With DFT-PBE, we obtain for the (11-20) surface of MgNiO2 (R-3m) (7.4 Å film) a WF of 3.55 eV. With DFT-r2SCAN, we obtain for the (001) surface plane of OsGa3 (#136) (thickness t = 16.9 Å) a WF of 4.74 eV.